Simulation summary

SiHCl₂* dissociation to SiHCl* + Cl* at the (110) surface of molybdenum was studied in harmonic transition-state theory on rev-vdW-DF2 (remark: this method missed its lab check on barriers; the saddle is mainly another motion than the bond's breaking), where its log10 of the forward rate constant in s⁻¹ (200 °C) equals 12.3, its log10 of the forward rate constant in s⁻¹ (300 °C) equals 12.3, its log10 of the forward rate constant in s⁻¹ (400 °C) equals 12.3 and its log10 of the backward rate constant in s⁻¹ (300 °C, per site at unit coverages) equals 2.5.
Within harmonic transition-state theory on rev-vdW-DF2, the surface reaction WBr₅* + SiI₃* ⟶ WBr₄* + SiBrI₃* on the Si-terminated tetragonal WSi₂(112) slab (remark: this method missed its lab check on barriers; only an estimate, as no saddle converged) is found to have a log10 of the forward rate constant in s⁻¹ (200 °C, per site at unit coverages) of 3.9, a log10 of the forward rate constant in s⁻¹ (300 °C, per site at unit coverages) of 5.5 and a log10 of the forward rate constant in s⁻¹ (400 °C, per site at unit coverages) of 6.6.
Within harmonic transition-state theory on optB88-vdW//rev-vdW-DF2, N–O bond scission of NO* to N* + O* over the Al termination of RuAl(100) (remark: the same calculation in rev-vdW-DF2 missed its lab check on barriers) is found to have a log10 of the forward rate constant in s⁻¹ (200 °C) of 13.0, a log10 of the forward rate constant in s⁻¹ (300 °C) of 13.1, a log10 of the forward rate constant in s⁻¹ (400 °C) of 13.1 and a log10 of the backward rate constant in s⁻¹ (300 °C, per site at unit coverages) of -4.1.
Within harmonic transition-state theory on rev-vdW-DF2, the reaction W(CO)6* + O* → W(CO)5* + CO2* on W(110) (remark: this method missed its lab check on barriers; a lower minimum lies just before the saddle; DFT didn't follow the whole path) is found to have a log10 of the forward rate constant in s⁻¹ (200 °C, per site at unit coverages) of 11.6, a log10 of the forward rate constant in s⁻¹ (300 °C, per site at unit coverages) of 11.7 and a log10 of the forward rate constant in s⁻¹ (400 °C, per site at unit coverages) of 11.7.
O atom transfer from adsorbed MoO₂Br to the Si-terminated (112) surface of tetragonal MoSi₂, leaving MoOBr* was studied in harmonic transition-state theory on optB88-vdW//rev-vdW-DF2 (remark: the same calculation in rev-vdW-DF2 missed its lab check on barriers; the surface itself rearranges), where its log10 of the forward rate constant in s⁻¹ (200 °C) equals 2.1, its log10 of the forward rate constant in s⁻¹ (300 °C) equals 4.0 and its log10 of the forward rate constant in s⁻¹ (400 °C) equals 5.3.
the elementary step CH₃NC(CH₃)NCH* → CH₃NC(CH₃)NC* + H* at the Al/Ni-terminated (110) surface of NiAl was studied in harmonic transition-state theory on RPBE//rev-vdW-DF2, where its log10 of the forward rate constant in s⁻¹ (200 °C) equals 3.5, its log10 of the forward rate constant in s⁻¹ (300 °C) equals 5.3, its log10 of the forward rate constant in s⁻¹ (400 °C) equals 6.5 and its log10 of the backward rate constant in s⁻¹ (300 °C, per site at unit coverages) equals 4.2.
Within harmonic transition-state theory on optB88-vdW//rev-vdW-DF2, the surface reaction Si₃H₈(ad) → SiH₃SiHSiH₃(ad) + H(ad) on the Si termination of C54-TiSi₂(111) in the presence of 10.3 preadsorbed Cl atoms per nm² (periodic surface cell of 1.36 square nanometres) (remark: the same calculation in rev-vdW-DF2 missed its lab check on clean surfaces' barriers; the surface itself rearranges; the layer rearranges into a lower form than its reference; an adsorbed state may be short-lived; it may split as it lands; the layer has a lower arrangement that the search missed; counts from the reactant's rearranged layer; the top may be too high, as its layer is in a higher form than the reactant's; may include a further rebuilding of the surface) is found to have a log10 of the forward rate constant in s⁻¹ (200 °C) of -10.2, a log10 of the forward rate constant in s⁻¹ (300 °C) of -6.4 and a log10 of the forward rate constant in s⁻¹ (400 °C) of -3.8.
the elementary step *Ni(acac)2 → *Ni(acac) + *acac on the Ni(111) facet (acac: acetylacetonate) was studied in harmonic transition-state theory on r2SCAN+rVV10//rev-vdW-DF2 (remark: the same calculation in rev-vdW-DF2 missed its lab check on barriers; its magnetic state may differ from rev-vdW-DF2's; close to its periodic image, so may depend on the cell's size; no saddle, and the path may rise further), where its log10 of the forward rate constant in s⁻¹ (200 °C) equals 9.7, its log10 of the forward rate constant in s⁻¹ (300 °C) equals 10.5 and its log10 of the forward rate constant in s⁻¹ (400 °C) equals 11.0.